DFT results

V₂NiAu [P4/mmm, tetragonal]
functional: r²SCAN
total DOS at the Fermi energy calculated with SOC: 0.96 per eV per atom

EuZn₂P₂ [P3̄m1, trigonal]
functional: r²SCAN
phosphorus 3p band centre (filled states only, Fermi level at zero): -3.67 eV

C₂₀H₁₄CuO₁₀ [P1̄, triclinic]
functional: r²SCAN+rVV10
depth of the other spin channel's band edge below the valence band maximum: 0.45 eV
width of the fully spin-polarized energy window above the CBM: 0.42 eV

CaLaPd₂Zn₂ [P3̄m1, trigonal]
functional: r²SCAN
imaginary dielectric function ε2 (interband only) at 3 eV: 7.6
imaginary dielectric function ε2 (interband only) at 5 eV: 3.8